First-principles data

compound & space group & system & theory & remark & valence band maximum below the vacuum level [eV] \\
\hline
FrAsSe₃(100) slab & P2₁ & 14.8 Å thick film & HSE06 hybrid DFT & - & 4.35 \\
SrCaHgP2 & Cmc21 & (100) surface, 8.5 Å film & r2SCAN meta-GGA & - & 4.02 \\
GaInN₂ & - & (100) film, t_film ≈ 8 Å, surface ∥ parent {11-20}_hex, Y replacing the outermost In & DFT-LDA & - & 4.25 \\
KNaMoO2F4 & P4/nmm & (100) surface, 6.0 Å film & HSE06 hybrid DFT & - & 8.48 \\
AlIn₄P₅(100) slab & I4̄m2 & 4.1 Å thick film & DFT (PBEsol) & - & 5.43 \\
CdAg₂I₄(101) slab & I4̄2m & 22.7 Å thick film & DFT (PBEsol) & - & 5.89 \\
V₂Mg₂O₇(110) slab & C2/m & 15.1 Å thick film & r2SCAN meta-GGA & - & 7.78 \\
Al5P3As2 & C2 & (100) surface, 17.6 Å film & HISS & - & 5.71 \\
Ga₂Sc₃N₅(010) slab & Immm & 4.4 Å thick film & DFT-LDA & - & 4.49 \\
SnPbTe₂ & - & (11-20) film, film thickness ~9 Å, {110}-oriented with respect to the parent cubic axes & r2SCAN meta-GGA & - & 4.59 \\
GaInAs₂(100) slab & P4̄m2 & 18.7 Å thick film & HISS & - & 5.42 \\
Pb₆Se₅Te(010) slab & C2/m & 19.6 Å thick film & HSE06 hybrid DFT & - & 4.73 \\
W₂Se₃Te & Pm & sheet, 1 monolayer & r2SCAN+D3(BJ) & doubtful & 5.25 \\
Sr2TeBr2 & P-3m1 & (11-20) surface, 7.1 Å film & WC & - & 4.58 \\
NaAgIn2Te4 & I-42m & (100) surface, 16.0 Å film & r2SCAN meta-GGA & - & 4.94 \\
SnCdS₂(112̄0) slab & P6₃mc & 4.0 Å thick film & r2SCAN meta-GGA & - & 5.48 \\
Zn₂MgRb₂Se₄(010) slab & C2/m & 6.0 Å thick film & HSE06 hybrid DFT & - & 4.15 \\
RhPoBr & C2/m & sheet, 3L & BEEF-vdW & - & 5.22 \\
InSbSTe₂ & Pm & sheet, 2L & r2SCAN+D3(BJ) & doubtful & 5.60 \\
PdLaP(112̄0) slab & P6₃/mmc & 6.3 Å thick film & HISS & - & 3.69 \\
Pt₃MnO₈ & - & sheet & EV93 & - & 6.58 \\
Ni₂SeS₃ & - & Te_Se in a sheet, 1/6 substitution & optB88-vdW & doubtful & 5.19 \\
SnGe₃(110) slab & Pmm2 & H-capped slab of thickness 10.6 Å & DFT-LDA & - & 4.37 \\
CeBr₃(101̄0) slab & P6₃/m & 13.8 Å thick film & r2SCAN meta-GGA & - & 5.43 \\